According to r2SCAN meta-GGA, CaZrCoSi [P4/nmm] has an excess volume of the spin-polarised over the non-spin-polarised state of 2.71 % and a magnetic deformation Σ_M of 1.09 %.